Simulation summary

H-covered diamond(001)-2×1, neutral P atom on C's site, 1.01 nm² cell by RPBE//r2SCAN+rVV10 (remark: r2SCAN+rVV10 missed its lab check; a carrier lies partly on the slab's underside; includes a rearrangement of the surface; its electronic state is in doubt) -> segregation energy from the ninth atomic layer to the top atomic layer (negative if favourable) -3.34 eV, segregation energy from the ninth atomic layer to the top atomic layer, with that site's H gone to the gas as ½ H2 (negative if favourable) -5.13 eV
clean GaAs(001)-c(4×4)α, neutral Al atom on Ga's site, 1.28 nm² cell by RPBE//r2SCAN+rVV10 (remark: r2SCAN+rVV10 missed its lab check) -> segregation energy from the ninth atomic layer to the top atomic layer (negative if favourable) 0.23 eV, segregation energy from the ninth atomic layer to the third atomic layer (negative if favourable) 0.04 eV, segregation energy from the ninth atomic layer to the fifth atomic layer (negative if favourable) 0.00 eV, segregation energy from the ninth atomic layer to the seventh atomic layer (negative if favourable) 0.00 eV
strained H:Si(001)-2×1 (ε$_{∥}$ = −3.0%), neutral Sb atom on Si's site, cell area 2.22 nm² by RPBE//r2SCAN+rVV10 (remark: r2SCAN+rVV10 missed its lab check; a state is metallic, and so sensitive to the k-mesh) -> segregation energy from the ninth atomic layer to the top atomic layer (negative if favourable) 0.28 eV, segregation energy from the ninth atomic layer to the second atomic layer (negative if favourable) 0.02 eV, segregation energy from the ninth atomic layer to the third atomic layer (between the dimer rows) (negative if favourable) 0.00 eV, segregation energy from the ninth atomic layer to the third atomic layer (under a dimer row) (negative if favourable) 0.06 eV, segregation energy from the ninth atomic layer to the fourth atomic layer (between the dimer rows) (negative if favourable) -0.06 eV, segregation energy from the ninth atomic layer to the fourth atomic layer (under a dimer row) (negative if favourable) 0.12 eV
strained H:Si(001)-2×1 (ε$_{∥}$ = −1.5%), neutral Sn atom on Si's site, cell area 2.29 nm² by RPBE//r2SCAN+rVV10 (remark: r2SCAN+rVV10 missed its lab check) -> segregation energy from the ninth atomic layer to the top atomic layer (negative if favourable) -0.25 eV, segregation energy from the ninth atomic layer to the second atomic layer (negative if favourable) -0.19 eV, segregation energy from the ninth atomic layer to the third atomic layer (between the dimer rows) (negative if favourable) -0.28 eV, segregation energy from the ninth atomic layer to the third atomic layer (under a dimer row) (negative if favourable) 0.04 eV, segregation energy from the ninth atomic layer to the fourth atomic layer (between the dimer rows) (negative if favourable) -0.23 eV, segregation energy from the ninth atomic layer to the fourth atomic layer (under a dimer row) (negative if favourable) 0.13 eV
clean Si(001)-2×1 at an in-plane strain of −1.5%, neutral Ga atom on Si's site, 2.29 nm² supercell by rev-vdW-DF2//r2SCAN+rVV10 (remark: r2SCAN+rVV10 missed its lab check; may include the trapping of the dopant's carrier) -> segregation energy from the ninth atomic layer to the top atomic layer (negative if favourable) -0.96 eV, segregation energy from the ninth atomic layer to the second atomic layer (negative if favourable) -0.38 eV, segregation energy from the ninth atomic layer to the third atomic layer (between the dimer rows) (negative if favourable) -0.21 eV, segregation energy from the ninth atomic layer to the third atomic layer (under a dimer row) (negative if favourable) -0.43 eV, segregation energy from the ninth atomic layer to the sixth atomic layer (negative if favourable) -0.02 eV
H-passivated Ge(001)-(2×1), neutral Sb atom on Ge's site, 1.28 nm² supercell by r2SCAN+rVV10 (remark: this method missed its lab check) -> segregation energy from the ninth atomic layer to the top atomic layer (negative if favourable) 0.11 eV, segregation energy from the ninth atomic layer to the second atomic layer (negative if favourable) -0.17 eV, segregation energy from the ninth atomic layer to the third atomic layer (between the dimer rows) (negative if favourable) -0.17 eV, segregation energy from the ninth atomic layer to the third atomic layer (under a dimer row) (negative if favourable) -0.08 eV, segregation energy from the ninth atomic layer to the fourth atomic layer (between the dimer rows) (negative if favourable) -0.16 eV, segregation energy from the ninth atomic layer to the fourth atomic layer (under a dimer row) (negative if favourable) -0.01 eV
biaxially strained H-covered Si(001)-(2×1), ε = +1.5%, neutral As atom on Si's site, 2.44 nm² supercell by HSE06-D3(BJ)//r2SCAN+rVV10 (remark: r2SCAN+rVV10 missed its lab check; its electronic state is in doubt) -> segregation energy from the ninth atomic layer to the top atomic layer (negative if favourable) 0.27 eV, segregation energy from the ninth atomic layer to the second atomic layer (negative if favourable) -0.04 eV, segregation energy from the ninth atomic layer to the third atomic layer (between the dimer rows) (negative if favourable) 0.17 eV, segregation energy from the ninth atomic layer to the third atomic layer (under a dimer row) (negative if favourable) -0.12 eV, segregation energy from the ninth atomic layer to the fourth atomic layer (between the dimer rows) (negative if favourable) 0.10 eV, segregation energy from the ninth atomic layer to the fourth atomic layer (under a dimer row) (negative if favourable) -0.06 eV
H-covered Si(001)-2×1, neutral C atom on Si's site, 2.36 nm² cell by ωB97M-V//r2SCAN+rVV10 (remark: r2SCAN+rVV10 missed its lab check) -> segregation energy from the ninth atomic layer to the top atomic layer (negative if favourable) -0.87 eV, segregation energy from the ninth atomic layer to the second atomic layer (negative if favourable) -0.48 eV, segregation energy from the ninth atomic layer to the third atomic layer (between the dimer rows) (negative if favourable) 0.47 eV, segregation energy from the ninth atomic layer to the third atomic layer (under a dimer row) (negative if favourable) -0.62 eV, segregation energy from the ninth atomic layer to the fourth atomic layer (between the dimer rows) (negative if favourable) 0.30 eV, segregation energy from the ninth atomic layer to the fourth atomic layer (under a dimer row) (negative if favourable) -0.47 eV
clean Si(001)-(2×1) modelled with a four-dimer supercell, neutral Al atom on Si's site, 1.18 nm² supercell by rev-vdW-DF2//r2SCAN+rVV10 (remark: r2SCAN+rVV10 missed its lab check; may include the trapping of the dopant's carrier) -> segregation energy from the ninth atomic layer to the top atomic layer (negative if favourable) -0.94 eV, segregation energy from the ninth atomic layer to the second atomic layer (negative if favourable) -0.40 eV, segregation energy from the ninth atomic layer to the third atomic layer (between the dimer rows) (negative if favourable) -0.28 eV, segregation energy from the ninth atomic layer to the third atomic layer (under a dimer row) (negative if favourable) -0.56 eV, segregation energy from the ninth atomic layer to the fourth atomic layer (between the dimer rows) (negative if favourable) -0.10 eV, segregation energy from the ninth atomic layer to the fourth atomic layer (under a dimer row) (negative if favourable) 0.16 eV
2×1-reconstructed clean Ge(001), neutral C atom on Ge's site, 1.28 nm² supercell by HSE06-D3(BJ)//r2SCAN+rVV10 (remark: r2SCAN+rVV10 missed its lab check) -> segregation energy from the ninth atomic layer to the top atomic layer (negative if favourable) -0.46 eV, segregation energy from the ninth atomic layer to the second atomic layer (negative if favourable) -0.25 eV, segregation energy from the ninth atomic layer to the third atomic layer (between the dimer rows) (negative if favourable) 0.31 eV, segregation energy from the ninth atomic layer to the third atomic layer (under a dimer row) (negative if favourable) -0.60 eV, segregation energy from the ninth atomic layer to the fourth atomic layer (between the dimer rows) (negative if favourable) 0.25 eV, segregation energy from the ninth atomic layer to the fourth atomic layer (under a dimer row) (negative if favourable) -0.55 eV
H-covered Si(001)-2×1, neutral S atom on Si's site, 2.36 nm² cell by r2SCAN+rVV10 (remark: this method missed its lab check; includes a rearrangement of the surface) -> segregation energy from the ninth atomic layer to the top atomic layer (negative if favourable) -0.55 eV, segregation energy from the ninth atomic layer to the third atomic layer (under a dimer row) (negative if favourable) -0.40 eV
2×1-reconstructed clean Si(001), neutral In atom on Si's site, 2.36 nm² supercell by RPBE//r2SCAN+rVV10 (remark: r2SCAN+rVV10 missed its lab check; may include the trapping of the dopant's carrier) -> segregation energy from the ninth atomic layer to the top atomic layer (negative if favourable) -1.61 eV, segregation energy from the ninth atomic layer to the second atomic layer (negative if favourable) -0.94 eV, segregation energy from the ninth atomic layer to the third atomic layer (between the dimer rows) (negative if favourable) -0.49 eV, segregation energy from the ninth atomic layer to the third atomic layer (under a dimer row) (negative if favourable) -0.86 eV, segregation energy from the ninth atomic layer to the fourth atomic layer (between the dimer rows) (negative if favourable) -0.31 eV, segregation energy from the ninth atomic layer to the sixth atomic layer (negative if favourable) -0.07 eV
Br-passivated Si(001)-(2×1), neutral P atom on Si's site, 2.36 nm² supercell by rev-vdW-DF2//r2SCAN+rVV10 (remark: r2SCAN+rVV10 missed its lab check) -> segregation energy from the ninth atomic layer to the top atomic layer (negative if favourable) 0.53 eV, segregation energy from the ninth atomic layer to the second atomic layer (negative if favourable) -0.05 eV, segregation energy from the ninth atomic layer to the third atomic layer (between the dimer rows) (negative if favourable) 0.20 eV, segregation energy from the ninth atomic layer to the third atomic layer (under a dimer row) (negative if favourable) -0.10 eV, segregation energy from the ninth atomic layer to the fourth atomic layer (between the dimer rows) (negative if favourable) 0.11 eV, segregation energy from the ninth atomic layer to the fourth atomic layer (under a dimer row) (negative if favourable) -0.10 eV
clean Si(001)-2×1 at an in-plane strain of −3.0%, neutral Ge atom on Si's site, 2.22 nm² supercell by HSE06-D3(BJ)//r2SCAN+rVV10 (remark: r2SCAN+rVV10 missed its lab check) -> segregation energy from the ninth atomic layer to the top atomic layer (negative if favourable) -0.37 eV, segregation energy from the ninth atomic layer to the second atomic layer (negative if favourable) -0.01 eV, segregation energy from the ninth atomic layer to the third atomic layer (between the dimer rows) (negative if favourable) -0.03 eV, segregation energy from the ninth atomic layer to the third atomic layer (under a dimer row) (negative if favourable) 0.04 eV, segregation energy from the ninth atomic layer to the fourth atomic layer (between the dimer rows) (negative if favourable) -0.04 eV, segregation energy from the ninth atomic layer to the fourth atomic layer (under a dimer row) (negative if favourable) 0.03 eV
clean Ge(001)-2×1 at an in-plane strain of −3.0%, neutral B atom on Ge's site, 1.20 nm² supercell by r2SCAN+rVV10 (remark: this method missed its lab check) -> segregation energy from the ninth atomic layer to the top atomic layer (negative if favourable) 0.55 eV, segregation energy from the ninth atomic layer to the second atomic layer (negative if favourable) 0.28 eV, segregation energy from the ninth atomic layer to the third atomic layer (between the dimer rows) (negative if favourable) 0.27 eV, segregation energy from the ninth atomic layer to the third atomic layer (under a dimer row) (negative if favourable) 0.06 eV, segregation energy from the ninth atomic layer to the fourth atomic layer (between the dimer rows) (negative if favourable) 0.20 eV, segregation energy from the ninth atomic layer to the fourth atomic layer (under a dimer row) (negative if favourable) -0.17 eV
2×1-reconstructed clean Ge(001), neutral Sn atom on Ge's site, 1.28 nm² supercell by HSE06-D3(BJ)//r2SCAN+rVV10 (remark: r2SCAN+rVV10 missed its lab check) -> segregation energy from the ninth atomic layer to the top atomic layer (negative if favourable) -0.44 eV, segregation energy from the ninth atomic layer to the second atomic layer (negative if favourable) -0.18 eV, segregation energy from the ninth atomic layer to the third atomic layer (between the dimer rows) (negative if favourable) -0.21 eV, segregation energy from the ninth atomic layer to the fourth atomic layer (between the dimer rows) (negative if favourable) -0.14 eV, segregation energy from the ninth atomic layer to the fourth atomic layer (under a dimer row) (negative if favourable) 0.07 eV, segregation energy from the ninth atomic layer to the sixth atomic layer (negative if favourable) -0.01 eV
Cl-passivated Ge(001)-(2×1), neutral P atom on Ge's site, 1.28 nm² supercell by HSE06-D3(BJ)//r2SCAN+rVV10 (remark: r2SCAN+rVV10 missed its lab check; its electronic state is in doubt) -> segregation energy from the ninth atomic layer to the top atomic layer (negative if favourable) 0.21 eV, segregation energy from the ninth atomic layer to the second atomic layer (negative if favourable) -0.24 eV, segregation energy from the ninth atomic layer to the third atomic layer (between the dimer rows) (negative if favourable) 0.11 eV, segregation energy from the ninth atomic layer to the third atomic layer (under a dimer row) (negative if favourable) -0.25 eV, segregation energy from the ninth atomic layer to the fourth atomic layer (between the dimer rows) (negative if favourable) 0.05 eV, segregation energy from the ninth atomic layer to the fourth atomic layer (under a dimer row) (negative if favourable) -0.18 eV
Cl-passivated Si(001)-(2×1), neutral N atom on Si's site, 2.36 nm² supercell by r2SCAN+rVV10 (remark: this method missed its lab check; includes a rearrangement of the surface; the dopant has lost some of that site's bonds) -> segregation energy from the ninth atomic layer to the top atomic layer (negative if favourable) -0.78 eV, segregation energy from the ninth atomic layer to the second atomic layer (negative if favourable) -0.85 eV